Calculated properties

When Sr₂MgGa₂ [P4/mbm] is calculated with r²SCAN, the electrons per atom (filled shells, Ga 4s) is 1.5, the band centre from the Fermi level (filled shells, Ga 4s) is -5.78 eV, the electrons per atom (filled shells, Ga 4p) is 3.0 and the band centre from the Fermi level (filled shells, Ga 4p) is -1.34 eV.

We ran r2SCAN+rVV10 on ordered FrIn₀.₅Ga₀.₅Cl₃ [Fm3̄m] and found that its electrons per atom (filled shells, In 5s) is 0.9, its band centre from the valence band top (filled shells, In 5s) is -7.43 eV, its electrons per atom (filled shells, In 5p) is 1.4, its electrons per atom (filled shells, Ga 4s) is 1.9, its band centre from the valence band top (filled shells, Ga 4s) is -2.85 eV and its electrons per atom (filled shells, Ga 4p) is 1.0.

We ran r²SCAN on Mg6Sn2Ge [P-3m1] and found that its electrons per atom (filled shells, Sn 5s) is 1.7, its band centre from the valence band top (filled shells, Sn 5s) is -7.84 eV, its electrons per atom (filled shells, Sn 5p) is 4.7, its band centre from the valence band top (filled shells, Sn 5p) is -2.39 eV, its electrons per atom (filled shells, Ge 4s) is 1.7 and its band centre from the valence band top (filled shells, Ge 4s) is -8.88 eV.

We ran r²SCAN on CeCoSb₂ [P4/nmm] and found that its electrons per atom (filled shells, Sb 5s) is 1.6, its band centre from the Fermi level (filled shells, Sb 5s) is -9.54 eV, its electrons per atom (filled shells, Sb 5p) is 3.4 and its band centre from the Fermi level (filled shells, Sb 5p) is -3.01 eV.

We ran r2SCAN+rVV10 on CsHg₂AlSe₄ [I222] and found that its electrons per atom (filled shells, Cs 5p) is 6.0, its band centre from the valence band top (filled shells, Cs 5p) is -7.16 eV, its electrons per atom (filled shells, Hg 5d) is 9.9, its band centre from the valence band top (filled shells, Hg 5d) is -6.39 eV, its electrons per atom (filled shells, Al 3p) is 1.7 and its electrons per atom (filled shells, Se 4p) is 4.8.

We ran r²SCAN on ScIrGe₂ [Immm] and found that its electrons per atom (filled shells, Sc 3d) is 1.8, its band centre from the Fermi level (filled shells, Sc 3d) is -2.20 eV, its electrons per atom (filled shells, Ir 5d) is 8.1, its band centre from the Fermi level (filled shells, Ir 5d) is -3.40 eV, its electrons per atom (filled shells, Ge 4s) is 1.4 and its band centre from the Fermi level (filled shells, Ge 4s) is -9.26 eV.

When Y₄IrAg [F4̄3m] is calculated with r²SCAN, the electrons per atom (filled shells, Y 4d) is 2.1, the band centre from the Fermi level (filled shells, Y 4d) is -1.59 eV, the electrons per atom (filled shells, Ir 5d) is 8.1, the band centre from the Fermi level (filled shells, Ir 5d) is -2.77 eV, the electrons per atom (filled shells, Ag 4d) is 9.8 and the band centre from the Fermi level (filled shells, Ag 4d) is -4.82 eV.

When AgAl₃(BO₃)₄ [R32] is calculated with r²SCAN, the electrons per atom (filled shells, Ag 4d) is 9.4, the band centre from the Fermi level (filled shells, Ag 4d) is -2.74 eV, the electrons per atom (filled shells, Al 3p) is 0.7, the band centre from the Fermi level (filled shells, Al 3p) is -4.77 eV, the electrons per atom (filled shells, B 2p) is 1.0 and the band centre from the Fermi level (filled shells, B 2p) is -4.91 eV.

When HgNi₂TeO₆ [R3] is calculated with r2SCAN+U, the electrons per atom (filled shells, Te 5p) is 1.3, the band centre from the valence band top (filled shells, Te 5p) is -5.72 eV, the electrons per atom (filled shells, O 2p) is 5.1 and the band centre from the valence band top (filled shells, O 2p) is -3.10 eV.

When NaTl₂Br₃ [Immm] is calculated with r2SCAN+rVV10, the electrons per atom (filled shells, Tl 6s) is 1.9, the band centre from the valence band top (filled shells, Tl 6s) is -3.81 eV, the electrons per atom (filled shells, Tl 6p) is 0.8, the electrons per atom (filled shells, Br 4p) is 5.5 and the band centre from the valence band top (filled shells, Br 4p) is -1.97 eV.

When Ho₂NiAs₂ [P6₃/mmc] is calculated with r²SCAN, the electrons per atom (filled shells, Ho 5d) is 2.1, the electrons per atom (filled shells, Ni 3d) is 9.0, the band centre from the Fermi level (filled shells, Ni 3d) is -1.70 eV, the electrons per atom (filled shells, As 4s) is 1.5, the band centre from the Fermi level (filled shells, As 4s) is -11.29 eV and the electrons per atom (filled shells, As 4p) is 3.9.

We ran r²SCAN on LiNpHfS4 [Imma] and found that its electrons per atom (filled shells, Np 6d) is 1.9, its electrons per atom (filled shells, Np 5f) is 4.2, its band centre from the Fermi level (filled shells, Np 5f) is -0.77 eV, its electrons per atom (filled shells, Hf 5d) is 2.5, its electrons per atom (filled shells, S 3p) is 4.7 and its band centre from the Fermi level (filled shells, S 3p) is -3.71 eV.

We ran r2SCAN+rVV10 on C₂₀H₄₀N₄P₂ [P1̄] and found that its electrons per atom (filled shells, C 2p) is 2.9, its band centre from the valence band top (filled shells, C 2p) is -6.23 eV, its electrons per atom (filled shells, H 1s) is 0.6, its band centre from the valence band top (filled shells, H 1s) is -6.35 eV, its electrons per atom (filled shells, P 3p) is 2.6 and its band centre from the valence band top (filled shells, P 3p) is -4.06 eV.

When dolomite-type MnSn(BO₃)₂ is calculated with r2SCAN+U, the electrons per atom (filled shells, B 2p) is 1.0, the band centre from the valence band top (filled shells, B 2p) is -5.70 eV, the electrons per atom (filled shells, O 2p) is 5.0 and the band centre from the valence band top (filled shells, O 2p) is -4.08 eV.

We ran r²SCAN on Mg2In5 [P4/mbm] and found that its electrons per atom (filled shells, In 5s) is 1.3, its band centre from the Fermi level (filled shells, In 5s) is -5.17 eV, its electrons per atom (filled shells, In 5p) is 2.2 and its band centre from the Fermi level (filled shells, In 5p) is -3.06 eV.

When CH₄O₂N₂ [P2₁2₁2₁] is calculated with r2SCAN+rVV10, the electrons per atom (filled shells, N 2p) is 3.7 and the band centre from the valence band top (filled shells, N 2p) is -6.03 eV.

We ran r²SCAN on CuMnCr₄S₈ [F4̄3m] and found that its electrons per atom (filled shells, S 3p) is 4.7 and its band centre from the Fermi level (filled shells, S 3p) is -3.38 eV.

We ran r²SCAN on CuSn4S8 [F-43m] and found that its electrons per atom (filled shells, Cu 3d) is 9.7, its band centre from the Fermi level (filled shells, Cu 3d) is -2.71 eV, its electrons per atom (filled shells, Sn 5s) is 1.3, its band centre from the Fermi level (filled shells, Sn 5s) is -8.84 eV, its electrons per atom (filled shells, Sn 5p) is 1.9 and its electrons per atom (filled shells, S 3p) is 4.6.

When KSnAs [P6₃mc] is calculated with r2SCAN+rVV10, the electrons per atom (filled shells, As 4s) is 1.7, the band centre from the valence band top (filled shells, As 4s) is -10.60 eV, the electrons per atom (filled shells, As 4p) is 3.8 and the band centre from the valence band top (filled shells, As 4p) is -2.60 eV.

When Sc₃Ir₂In₃ [P6̄2m] is calculated with r²SCAN, the electrons per atom (filled shells, Sc 3d) is 1.8, the band centre from the Fermi level (filled shells, Sc 3d) is -2.16 eV, the electrons per atom (filled shells, Ir 5d) is 8.1, the band centre from the Fermi level (filled shells, Ir 5d) is -2.51 eV, the electrons per atom (filled shells, In 5s) is 1.2 and the band centre from the Fermi level (filled shells, In 5s) is -5.84 eV.

When Rb3InS3 [C2/m] is calculated with r2SCAN+rVV10, the electrons per atom (filled shells, Rb 4p) is 6.0, the band centre from the valence band top (filled shells, Rb 4p) is -10.11 eV, the electrons per atom (filled shells, In 5s) is 0.9, the band centre from the valence band top (filled shells, In 5s) is -5.54 eV, the electrons per atom (filled shells, In 5p) is 1.7 and the electrons per atom (filled shells, S 3p) is 5.1.

When ScTa(PO₄)₂(SO₄) [Cc] is calculated with r²SCAN, the electrons per atom (filled shells, S 3p) is 1.2, the band centre from the valence band top (filled shells, S 3p) is -7.01 eV, the electrons per atom (filled shells, O 2p) is 4.9 and the band centre from the valence band top (filled shells, O 2p) is -3.20 eV.

We ran r2SCAN+U on MnHPO₃ [P2₁/c] and found that its electrons per atom (filled shells, Mn 3d) is 5.2, its band centre from the valence band top (filled shells, Mn 3d) is -2.14 eV, its electrons per atom (filled shells, H 1s) is 1.1, its band centre from the valence band top (filled shells, H 1s) is -5.01 eV, its electrons per atom (filled shells, P 3p) is 1.4 and its band centre from the valence band top (filled shells, P 3p) is -6.40 eV.

When Co₂CrGa [Fm3̄m] is calculated with r²SCAN, the electrons per atom (filled shells, Ga 4p) is 2.6 and the band centre from the Fermi level (filled shells, Ga 4p) is -3.72 eV.